compound; symmetry; method; electron band mass [m0]
Lu2CCl2; R-3m; PBEsol+D3(BJ); 0.42
monoclinic diphosphorus triselenide; P2₁/c, #14; r²SCAN+D3(BJ); 0.97